HSE06 on r2SCAN geometries predicts that a Ga atom (neighbours O at 1.81, 1.81 and 1.86 Å; nearest metal Ga at 2.72 Å; 1.59 Å from the defect) at an O vacancy (charge +1; the missing O was bonded to 3 Ga; nearest metals Ga at 1.6 Å, Ga at 1.7 Å, Ga at 2.6 Å, Ga at 3.3 Å and Ga at 3.4 Å) in amorphous Ga-Zn-O with Ga:Zn = 5:1 (remark: not checked against measurements; a learned potential made the glass; the structure isn't a minimum in HSE06; this method's Ga and In couplings were 30 to 70% too small in two measured radicals; the isotropic part lacks core polarization; this form is never the stable one in HSE06) has a ⁶⁹Ga Fermi-contact hyperfine constant of 752 MHz, a principal value of A(⁶⁹Ga) with the smallest magnitude of 687 MHz, a ⁶⁹Ga hyperfine tensor eigenvalue of second-largest magnitude of 690 MHz and a ⁶⁹Ga HFC tensor principal value of greatest magnitude of 877 MHz.

r²SCAN gives a Ga atom (neighbours O at 1.83, 1.91, 1.91, 1.92 and 2.15 Å; nearest metal Ga at 2.96 Å; 4.05 Å from the defect) at an O vacancy (charge +1; the missing O was bonded to 3 Ga; nearest metals Ga at 1.7 Å, Ga at 2.0 Å, Ga at 2.3 Å, Ga at 3.1 Å and Ga at 3.2 Å) in glassy Ga2O3 (remark: not checked against measurements; a learned potential made the glass; this method's Ga and In couplings were 30 to 70% too small in two measured radicals; the isotropic part lacks core polarization; this form is never the stable one in HSE06) a ⁶⁹Ga Fermi-contact hyperfine constant of 40.2 MHz, a principal value of A(⁶⁹Ga) with the smallest magnitude of 38.9 MHz, a ⁶⁹Ga hyperfine tensor eigenvalue of second-largest magnitude of 39.0 MHz and a ⁶⁹Ga HFC tensor principal value of greatest magnitude of 42.9 MHz.

LAK on r2SCAN geometries gives a Ga atom (neighbours O at 1.83, 1.83 and 1.88 Å; nearest metal Ga at 2.64 Å; 4.57 Å from the defect) with the most spin in its sphere at an O vacancy holding one H (charge 0; as H on metal; the missing O was bonded to 1 In and 2 Ga; nearest metals Ga at 1.6 Å, In at 2.1 Å, Ga at 2.4 Å, In at 3.5 Å and Zn at 3.5 Å) in low-density a-InGaZnO4 (ρ = 5.53 g/cm³) (remark: not checked against measurements; a learned potential made the glass; the isotropic part lacks core polarization; this form is never the stable one in HSE06) a ⁶⁹Ga Fermi-contact hyperfine constant of 1374 MHz, a principal value of A(⁶⁹Ga) with the smallest magnitude of 1307 MHz, a ⁶⁹Ga hyperfine tensor eigenvalue of second-largest magnitude of 1310 MHz and a ⁶⁹Ga HFC tensor principal value of greatest magnitude of 1505 MHz.